First-principles data

r2SCAN predicts that Mn2Co8Al5In in P2/m has an average bond length from In to its 8 closest atoms of 2.540 Å and an average bond length from Al to its 8 closest atoms of 2.486 Å.